Calculations on thermal ALD of Rh on Rh(100) from [RhCl(CO)2]2, then O3 (doses: 10 Pa for 2 s then 100 Pa for 10 s, with 5 s purges) with a mean-field microkinetic model on optB88-vdW//rev-vdW-DF2 (worse than guessing on published processes) (remark: this model missed its lab check; the model has no sink for the precursor's carbon, so any that stays limits growth; saturation is unsure, as dense layers rebuild the surface; self-limited growth) yield a net per-cycle Rh growth at 200 °C of 7.9 atoms/nm².